We ran HSE06 on Hf2CSe (P63/mmc) and found that its DOS within ~0.4 eV of E_F is 0.176 states/eV per atom. We ran HSE06 on a neutral Ge-on-Ir antisite in Ca3Ir4Ge4 (I-43m) (33-atom cell, from the pure elements) (remark: doubtful: it includes the strain energy of another functional's geometry) and found that its ΔE_f is 1.39 eV. When the (001) facet of Mg2Au9 (No. 12) (6.2 Å thick layer) is calculated with HSE06 (remark: doubtful: it includes the strain energy of another functional's geometry), the γ_surf is 1.08 J/m2. When the (11-20) facet of Ti2PtNiAl2 (No. 187) (8.7 Å thick layer) is calculated with SOGGA, the DOS within ~0.2 eV of E_F is 1.016 states/eV per atom. When MgCu4In (No. 216) is calculated with TM, the DOS within ~0.4 eV of E_F is 0.402 states/eV per atom. When the neutral Se_Hg defect in Hg2Zn3S4Se (No. 119) (pure-element reservoirs, 30-atom supercell) is calculated with r²SCAN+SOC (remark: doubtful: it includes the strain energy of another functional's geometry), the ΔE_f is 2.15 eV. We ran r²SCAN+rVV10 on ordered InTe0.5Se0.5 (No. 164) and found that its electron effective mass m* is 0.11 mₑ. We ran HSE06 on the (100) facet of TiCoNiZn (No. 119) (3.8 Å thick layer) and found that its computed bandgap energy is 0.00 eV.